First-principles data

gas-phase reaction Mo(Me-amd)3 → Mo(Me-amd)2 + Me-amd, Me-amd: N,N'-dimethylacetamidinato; a collision-limit estimate on PBE0-D3(BJ) (remark: not checked against measurements); log10 of the upper-bound first-order rate constant (s⁻¹) in the high-pressure limit at 200 °C -16.1; log10 of the upper-bound first-order rate constant (s⁻¹) in the high-pressure limit at 300 °C -9.8; log10 of the upper-bound first-order rate constant (s⁻¹) in the high-pressure limit at 400 °C -5.3
gas-phase reaction BMe2(SiH3) → BMe(SiH3) + Me; a collision-limit estimate on CCSD(T)//PBE0-D3(BJ) (remark: not checked against measurements); log10 of the upper-bound first-order rate constant (s⁻¹) in the high-pressure limit at 200 °C -26.9; log10 of the upper-bound first-order rate constant (s⁻¹) in the high-pressure limit at 300 °C -19.0; log10 of the upper-bound first-order rate constant (s⁻¹) in the high-pressure limit at 400 °C -13.4
the gas-phase reaction [InMeCl2]2 → 2 InMeCl2; a collision-limit estimate on PBE0-D3(BJ) (remark: not checked against measurements); log10 of the upper-bound first-order rate constant (s⁻¹) in the high-pressure limit at 200 °C 5.1; log10 of the upper-bound first-order rate constant (s⁻¹) in the high-pressure limit at 300 °C 7.6; log10 of the upper-bound first-order rate constant (s⁻¹) in the high-pressure limit at 400 °C 9.4
gas-phase reaction Sb(CF3)3 → Sb(CF3)2 + CF3; a collision-limit estimate on ωB97M(2)//PBE0-D3(BJ) (remark: not checked against measurements); log10 of the upper-bound first-order rate constant (s⁻¹) in the high-pressure limit at 300 °C -1.1; log10 of the upper-bound first-order rate constant (s⁻¹) in the high-pressure limit at 400 °C 2.1
gas-phase reaction PtF4 → PtF3 + F; a collision-limit estimate on CCSD(T)//PBE0-D3(BJ) (remark: not checked against measurements; spin-orbit coupling is treated only roughly; the program warned about an electronic state); log10 of the upper-bound first-order rate constant (s⁻¹) in the high-pressure limit at 200 °C -12.0; log10 of the upper-bound first-order rate constant (s⁻¹) in the high-pressure limit at 300 °C -6.8; log10 of the upper-bound first-order rate constant (s⁻¹) in the high-pressure limit at 400 °C -3.2
gas-phase reaction AlMe2(SiH3) → AlMe2 + SiH3; a collision-limit estimate on ωB97M(2)//PBE0-D3(BJ) (remark: not checked against measurements); log10 of the upper-bound first-order rate constant (s⁻¹) in the high-pressure limit at 200 °C -15.1; log10 of the upper-bound first-order rate constant (s⁻¹) in the high-pressure limit at 300 °C -9.4; log10 of the upper-bound first-order rate constant (s⁻¹) in the high-pressure limit at 400 °C -5.5
gas-phase reaction V(SiH3)Cl3 → VCl3 + SiH3; a collision-limit estimate on PBE0-D3(BJ) (remark: not checked against measurements); log10 of the upper-bound first-order rate constant (s⁻¹) in the high-pressure limit at 200 °C 3.8; log10 of the upper-bound first-order rate constant (s⁻¹) in the high-pressure limit at 300 °C 6.3; log10 of the upper-bound first-order rate constant (s⁻¹) in the high-pressure limit at 400 °C 8.0
gas-phase reaction Cu(nacnac) → Cu + nacnac, nacnac: N,N'-dimethyl-2,4-pentanediiminato; a collision-limit estimate on CCSD(T)//PBE0-D3(BJ) (remark: not checked against measurements; the program warned about an electronic state); log10 of the upper-bound first-order rate constant (s⁻¹) in the high-pressure limit at 200 °C -23.8; log10 of the upper-bound first-order rate constant (s⁻¹) in the high-pressure limit at 300 °C -16.5; log10 of the upper-bound first-order rate constant (s⁻¹) in the high-pressure limit at 400 °C -11.4